DFT results

With DFT-r2SCAN, we obtain for Ru8Ga intermetallic [#139] (on the lattice of Cu8Ga) an average distance from each atom to its closest neighbor of 2.509 Å and an average distance from the Ru site to its 12 nearest neighbors of 2.550 Å.
With DFT-r2SCAN, we obtain for Rh4AgCu intermetallic [#38] (on the lattice of Co4AgCu) an average distance from each atom to its closest neighbor of 2.542 Å and an average distance from the Rh site to its 12 nearest neighbors of 2.578 Å.
Calculations on MnIn2SnO6 (manganese indium tin oxide) [#146] (+3% biaxial strain in the (10-10) plane, other dimensions held) with DFT-r2SCAN yield an average distance from each atom to its closest neighbor of 2.122 Å, a distance from manganese to the closest atom in its first coordination shell of 2.139 Å and a maximum first-shell bond length around manganese of 2.450 Å.
With DFT-PBEsol, we obtain for HfW3C2N2 [#166] (on the lattice of HfTi3C2N2) an average distance from each atom to its closest neighbor of 2.129 Å and an average distance from the W site to its 6 nearest neighbors of 2.144 Å.
Calculations on a sheet of ZrSe2 (on the lattice of ZrS2) with DFT-r2SCAN yield an average distance from each atom to its closest neighbor of 2.673 Å, a separation of the outermost nuclei along the surface normal of 3.226 Å and an average distance from the Se site to its 3 nearest neighbors of 2.673 Å.
Calculations on MoB (molybdenum monoboride) [#141] (+3% uniaxial strain along [001], other dimensions held) with DFT-r2SCAN yield an average distance from each atom to its closest neighbor of 2.096 Å, a distance from boron to the closest atom in its first coordination shell of 1.872 Å and a maximum first-shell bond length around boron of 1.872 Å.
With DFT-r2SCAN, we obtain for V2GaC (vanadium gallium carbide) [#194] (+1% uniaxial strain along [1-100], other dimensions held) an average distance from each atom to its closest neighbor of 2.184 Å, a distance from gallium to the closest atom in its first coordination shell of 2.699 Å and a maximum first-shell bond length around gallium of 2.939 Å.
With DFT-PBEsol, we obtain for Ga4As3Bi [#215] (+4.5% shear strain between [001] and [110]) an average distance from each atom to its closest neighbor of 2.501 Å.
Calculations on Hf5RhRu4 [P4/mmm] (+2% biaxial strain in the (001) plane, other dimensions held) with DFT-r2SCAN yield an average distance from each atom to its closest neighbor of 2.825 Å, a distance from rhodium to the closest atom in its first coordination shell of 2.835 Å and a maximum first-shell bond length around rhodium of 2.835 Å.
With DFT-PBEsol, we obtain for NiPt intermetallic [#10] (+3% uniaxial strain along [001], other dimensions held) an average distance from each atom to its closest neighbor of 2.573 Å, a distance from platinum to the closest atom in its first coordination shell of 2.553 Å and a maximum first-shell bond length around platinum of 2.810 Å.
With r²SCAN+D3(BJ), we obtain for ordered TaSe0.25S2.75 [#6] (+2% biaxial strain in the (010) plane, other dimensions held) an average distance from each atom to its closest neighbor of 2.474 Å, a distance from selenium to the closest atom in its first coordination shell of 2.457 Å and a maximum first-shell bond length around selenium of 2.639 Å.
Calculations on SiTe2 [Pa-3] (+1.6% uniaxial strain along [111], other dimensions held) with DFT-r2SCAN yield an average distance from each atom to its closest neighbor of 2.797 Å, a distance from tellurium to the closest atom in its first coordination shell of 2.789 Å and a maximum first-shell bond length around tellurium of 3.404 Å.
With DFT-PBEsol, we obtain for ordered Hg0.75Cd0.25S [#38] (on the lattice of Hg3ZnS4) an average distance from each atom to its closest neighbor of 2.486 Å and an average distance from the Cd site to its 4 nearest neighbors of 2.479 Å.
With DFT-HSE06, we obtain for LiCu2AgZrSe4 [P-42m] (+4.5% shear strain between [001] and [100]) an average distance from each atom to its closest neighbor of 2.533 Å, a distance from silver to the closest atom in its first coordination shell of 2.697 Å and a maximum first-shell bond length around silver of 2.713 Å.
Calculations on HfV3SiC2 [#63] with DFT-r2SCAN yield an average distance from each atom to its closest neighbor of 2.125 Å, a lattice parameter along the a axis of 3.111 Å, a lattice parameter b of 9.985 Å, a lattice constant c of 10.83 Å and an average distance from the V site to the atoms in its nearest-neighbour shell of 2.069 Å.
Calculations on CaEu2Al6Ge6 [P-31m] (-4.5% biaxial strain in the (0001) plane, other dimensions held) with DFT-PBEsol yield an average distance from each atom to its closest neighbor of 2.547 Å, a distance from aluminum to the closest atom in its first coordination shell of 2.453 Å and a maximum first-shell bond length around aluminum of 2.589 Å.
With HSE06+D3, we obtain for ZnIn2Se4 (zinc indium selenide) [#160] (+3% biaxial strain in the (0001) plane, other dimensions held) an average distance from each atom to its closest neighbor of 2.591 Å, a distance from selenium to the closest atom in its first coordination shell of 2.464 Å and a maximum first-shell bond length around selenium of 2.871 Å.
With DFT-PBEsol, we obtain for wolframite indium orthotantalate (-3% uniaxial strain along [100], other dimensions held) an average distance from each atom to its closest neighbor of 1.955 Å, a distance from indium to the closest atom in its first coordination shell of 2.105 Å and a maximum first-shell bond length around indium of 2.195 Å.
With DFT-r2SCAN, we obtain for Sc5HfLi4 intermetallic [#123] (on the lattice of Sc5HfCu4) an average distance from each atom to its closest neighbor of 2.852 Å and an average distance from the Li site to its 8 nearest neighbors of 2.834 Å.
With r²SCAN+D3(BJ), we obtain for Zr2SnSSe5 [Cm] (+1.6% biaxial strain in the (001) plane, other dimensions held) an average distance from each atom to its closest neighbor of 2.642 Å, a distance from sulfur to the closest atom in its first coordination shell of 2.539 Å and a maximum first-shell bond length around sulfur of 2.693 Å.
With DFT-r2SCAN, we obtain for TiSe [Pnma] (+1.6% uniaxial strain along [001], other dimensions held) an average distance from each atom to its closest neighbor of 2.543 Å, a distance from selenium to the closest atom in its first coordination shell of 2.543 Å and a maximum first-shell bond length around selenium of 2.837 Å.
Calculations on FeIr3 [Pm-3m] (+1.6% uniaxial strain along [001], other dimensions held) with DFT-PBEsol yield an average distance from each atom to its closest neighbor of 2.665 Å, a distance from iron to the closest atom in its first coordination shell of 2.665 Å and a maximum first-shell bond length around iron of 2.686 Å.
Calculations on quaternary Heusler MnFeCoGa [F-43m] (+1.5% biaxial strain in the (001) plane, other dimensions held) with DFT-r2SCAN yield an average distance from each atom to its closest neighbor of 2.526 Å, a distance from manganese to the closest atom in its first coordination shell of 2.526 Å and a maximum first-shell bond length around manganese of 2.526 Å.
Calculations on BaNiF6 [R-3m] (+4.5% biaxial strain in the (0001) plane, other dimensions held) with DFT-HSE06 yield an average distance from each atom to its closest neighbor of 1.911 Å, a distance from barium to the closest atom in its first coordination shell of 2.828 Å and a maximum first-shell bond length around barium of 3.017 Å.
With r²SCAN+rVV10, we obtain for Cu2Se3 [Cmcm] (+2.4% biaxial strain in the (010) plane, other dimensions held) an average distance from each atom to its closest neighbor of 2.417 Å, a distance from copper to the closest atom in its first coordination shell of 2.457 Å and a maximum first-shell bond length around copper of 2.704 Å.
Calculations on rutile vanadium(IV) oxide (spins 90° spiral) with DFT-PBEsol yield an average distance from each atom to its closest neighbor of 1.907 Å.
Calculations on C8H8Br4 [#14] (+2.25% biaxial strain in the (001) plane, other dimensions held) with HSE06+D3 yield an average distance from each atom to its closest neighbor of 1.298 Å, a distance from hydrogen to the closest atom in its first coordination shell of 1.088 Å and a maximum first-shell bond length around hydrogen of 1.097 Å.
With DFT-PBEsol, we obtain for PrRhSi [P4/nmm] (on the lattice of PrCoSi) an average distance from each atom to its closest neighbor of 2.577 Å and an average distance from the Rh site to its 4 nearest neighbors of 2.385 Å.
With DFT-r2SCAN, we obtain for Sn4Zn4Se7Te [#156] (on the lattice of Hg4Zn4Se7Te) an average distance from each atom to its closest neighbor of 2.559 Å and an average distance from the Sn site to its 4 nearest neighbors of 2.804 Å.
Calculations on SnAu2H8 (tin gold hydride) [#2] (+1.6% uniaxial strain along [100], other dimensions held) with r²SCAN+D3(BJ) yield an average distance from each atom to its closest neighbor of 1.733 Å, a distance from gold to the closest atom in its first coordination shell of 1.699 Å and a maximum first-shell bond length around gold of 2.015 Å.
With DFT-HSE06, we obtain for BaCu2O2 [I41/amd] (on the lattice of SrCu2O2) an average distance from each atom to its closest neighbor of 1.951 Å and an average distance from the Ba site to its 6 nearest neighbors of 2.669 Å.
With DFT-HSE06, we obtain for Lu6TeO12 [#148] (on the lattice of Sc6TeO12) an average distance from each atom to its closest neighbor of 2.003 Å and an average distance from the Lu site to its 6 nearest neighbors of 2.169 Å.